[r2SCAN+rVV10 on rev-vdW-DF2 geometries] Co(0001) (clean surface), ordered monolayer of the phosphonic acid C12H11O3P (R-PO(OH)2 → RPO3H* + ½ H2, R = biphenyl-4-yl), 4.76 molecules per nm², 2 per cell (remark: not checked against measurements): reaction energy per molecule (from the uncoated surface and the gas, negative if favourable) = -2.40 eV, work function of the uncoated surface = 5.13 eV